Computed values

weberite-type Na2NiCrF7
functional: r²SCAN+U and HSE06
electronic part of the relative permittivity (εel): 2.14
refr. index: 1.46
optical birefringence: 0.019
sub-gap reflectivity R: 0.035
electronic part of the polarisability (αel): 8.90 Å³ per formula unit
largest ωLO among the polar modes: 646 cm^-1